Formula; Symmetry; Method; ΔE_mix vs. Amm2 Hf4Zr2CoBi2 and Amm2 Zr2Sc4CoBi2 [meV per atom]
Bi2CoSc3Zr2Hf; Amm2, no. 38; MACE-MPA-0 (machine-learned potential); 48.22